Formula	Space group	Case	Method	Remark	Result
low quartz (silica)	-	nitrogen-phosphorus pair (N_O–P_Si), charge 0, C1 symmetry, local vibrational mode: the highest of 3, shared by the defect's P and N	RPBE at r²SCAN's lattice	its lab check passed, but had no case like this	ν_harm 1353 cm^-1
otherwise hydrogen-covered (11-20) face of 4H-SiC	-	loss peak (mostly the Si-H stretch of SiH bonded to three C; the higher in wavenumber of 2 such) in the infrared difference spectrum (after less before, reacting groups only, field normal to the surface, 20 cm-1 line width) of the step SiH4(g) → SiH3* + H* (at two bonded surface atoms (bare Si and bare C)), in-plane cell area of 1.1 nm²	r²SCAN+rVV10	the product may have lower forms	ν̃_harm 2205 cm^-1
silicon	-	vacancy-hydrogen pair (V_Si–H_i), charge 0, Cs symmetry, local vibrational mode: the 2nd highest of 3, a bend or wag of H across its bond to Si	HSE06 at r²SCAN's lattice	-	harmonic wavenumber for a supercell of 64 lattice sites with single-k-point sampling 613 cm^-1
germanium	-	boron-tin pair (B_Ge–Sn_Ge), at the measured lattice, charge -1, C3v symmetry, local vibrational mode: the 2nd highest of 2, mainly a stretch of Sn-B	r²SCAN	-	ν_harm 538 cm^-1; harmonic wavenumber for a supercell of 64 lattice sites with single-k-point sampling 507 cm^-1; harmonic wavenumber ν̃ after ¹¹B → ¹⁰B isotope substitution of the defect boron atom 563 cm^-1
amorphous Si3N4 with 4.3 NH2 and 4.3 NH per nm²	-	band of the bend of NH bonded to two Si (the highest in wavenumber of 3 such; one mode per cell), 1.2 nm² cell	rev-vdW-DF2	such values missed their lab check in r2SCAN+rVV10; one small patch, and a learned potential made the glass	ν̃_harm 1162 cm^-1
beta-gallium oxide	C2/m	silicon on the gallium site (Si_Ga), charge +1, at a 4-fold site of Ga, Cs symmetry, local vibrational mode: the 2nd highest of 4	RPBE at r²SCAN's lattice	its lab check passed, but had no case like this	ν_harm 874 cm^-1
hydroxylated α-Al2O3(0001), with 15.3 bridging OH per nm²	-	band of the O-H stretch of weakly hydrogen-bonded OH bonded to two Al (3 modes per cell) at the reacting site after the step O-H* + MoCl5 → O-MoCl4* + HCl, 1.4 nm² cell	rev-vdW-DF2	such values missed their lab check in r2SCAN+rVV10; the product may have lower forms	intensity-weighted average harmonic wavenumber 3586 cm^-1
gaseous ZnFBr⁺	-	doublet, cation of: bromofluorozinc	ωB97X-D3(BJ)	-	harmonic wavenumber of normal mode 1 of 4 in order of increasing frequency 88 cm^-1; harmonic wavenumber of normal mode 2 of 4 in order of increasing frequency 92 cm^-1; harmonic wavenumber of normal mode 3 of 4 in order of increasing frequency 222 cm^-1; harmonic wavenumber of normal mode 4 of 4 in order of increasing frequency 740 cm^-1
hydroxylated (-111) surface of monoclinic HfO2 with 2.3 terminal OH/nm² and 2.3 bridging OH/nm²	-	gain peak (mostly the umbrella of CH3 bonded to Si) in the infrared difference spectrum (after less before, reacting groups only, field normal to the surface, 20 cm-1 line width) of the step O-H* + SiMe3Cl → O-SiMe3* + HCl, in-plane cell area of 1.3 nm²	r²SCAN+rVV10	such values missed their lab check in r2SCAN+rVV10; the product may have lower forms	ν̃_harm 1268 cm^-1
wurtzite AlN	P63mc	B on Al's site next to O on N's site, charge +1, Cs symmetry, local vibrational mode: the 2nd highest of 2	PBEsol at r²SCAN's lattice	may lie within the host's longitudinal optical band	ν_harm 963 cm^-1
clean (0001) surface of ruthenium	-	gain peak (mostly the rock of CH3 bonded to N; the lower in wavenumber of 2 such) in the infrared difference spectrum (after less before, reacting groups only, field normal to the surface, 20 cm-1 line width) of the step Hf(NMe2)4 → Hf(NMe2)3* + NMe2*, in-plane cell area of 1.0 nm²	r²SCAN+rVV10	such values missed their lab check in r2SCAN+rVV10; the product may have lower forms	ν̃_harm 1076 cm^-1
gallium nitride	-	boron-hydrogen pair (B_Ga–H_i), charge +1, Cs symmetry, local vibrational mode: the 2nd highest of 13	PBEsol at r²SCAN's lattice	-	ν_harm 943 cm^-1
gaseous NCl3⁺	-	doublet, cation of: nitrogen trichloride	ωB97X-D3(BJ)	-	harmonic wavenumber of normal mode 1 of 6 in order of increasing frequency 197 cm^-1; harmonic wavenumber of normal mode 2 of 6 in order of increasing frequency 295 cm^-1; harmonic wavenumber of normal mode 3 of 6 in order of increasing frequency 295 cm^-1; harmonic wavenumber of normal mode 4 of 6 in order of increasing frequency 527 cm^-1; harmonic wavenumber of normal mode 5 of 6 in order of increasing frequency 936 cm^-1; harmonic wavenumber of normal mode 6 of 6 in order of increasing frequency 936 cm^-1